Calculated properties

tetragonal W2FeB2 (tungsten iron boride) (P4/mbm), Ni atom occupying a Fe lattice site, 1-in-6 replacement by optB88-vdW (remark: doubtful: it includes the strain energy of another functional's geometry) → energy of substitution 0.17 eV
YRhH6 (R-3m), Hf substituting for Y, 1 in 8 by PET-OMat-S (machine-learned potential) → energy of substitution 2.33 eV
Cs2TaBr4I2 (I4/mmm) by DFT-PBEsol → density of states within about 0.4 eV of the Fermi energy 0.737 states/eV per atom, arithmetic mean of the Voigt and Reuss shear moduli 6.55 GPa, Young's modulus (Voigt–Reuss–Hill average) 16.56 GPa, C11 21.62 GPa, C12 5.29 GPa, C13 8.61 GPa
ZrNi2Si2 (I4/mmm), W substituting for Zr, 1 in 5 by HISS → density of states within about 0.4 eV of the Fermi energy 0.325 states/eV per atom
rhombohedral Bi2S2Te (R3m) by PET-OMAD-S+D3(BJ) (machine-learned potential) → C44 32.14 GPa, ν_VRH 0.299
tetragonal FePd8 intermetallic (I4/mmm), neutral O interstitial, 27 atoms per supercell by HSEsol → max. atomic spin moment ms 3.846 μB
Cs2CdPbO4 (P2/m) by DFT-r2SCAN → harmonic mean of the directional hole effective masses 1.404 m₀, arithmetic mean of the Voigt and Reuss shear moduli 34.98 GPa, Young's modulus (Voigt–Reuss–Hill average) 91.48 GPa, ν_VRH 0.308, longitudinal acoustic velocity (polycrystalline average) 4.119 km s⁻¹, transverse elastic wave velocity in the polycrystal 2.170 km s⁻¹
Al6As5Sb (C222), neutral Al vacancy (next to 4 As), 24-atom cell, from the pure elements by PET-OMat-S (machine-learned potential) → formation energy E_f 3.81 eV
tetragonal U2Ni2In intermetallic (P4/mbm), Al atom occupying an In lattice site, 1-in-6 replacement by DFT-r2SCAN (remark: doubtful: it includes the strain energy of another functional's geometry) → energy of substitution -0.25 eV
orthorhombic BeSiN2 (Pna21), Co substituting for Si, 1 in 8 by PBEsol+SOC → total spin magnetic moment of the cell 1.004 μB, max. atomic spin moment ms 0.735 μB, largest orbital moment magnitude on any atom 0.008 μB
hcp Al (P63/mmc), (10-11) surface, 19.6 Å film by r2SCAN+D3(BJ)-ATM → electron work function 4.14 eV [experimental value: Al (Fm-3m): work function = 4.24 eV (298 K, contact potential difference)]
Au8Ge (I4/mmm) by PET-OMat-S (machine-learned potential) → volume per atom 18.1 Å^3/atom